DFT results

a-In-W-O (In:W = 14:1) containing an H_i defect (charge +1, hydroxyl O bonded to In at 2.12, 2.16 and 2.33 Å, next O at 1.42 Å from H) was studied in DFT-r2SCAN (remark: a learned potential made the glass; this method's wavenumbers just missed their lab check), where its ω(O-H), harmonic stretch equals 2468 cm^-1, its interatomic distance of the O–H bond equals 1.028 Å and its net charge on H by Bader partitioning equals 0.64 e.